Computed values

compound	symmetry	system	functional	density of states within about 0.4 eV of the Fermi level [states/eV per atom]	spin polarisation near the Fermi level [%]	largest spin moment on one atom [μB]
Au8Fe2Nb	#12	constrained to the NbFe2Pd8 lattice	DFT (PBEsol)	0.557	-35.81	2.751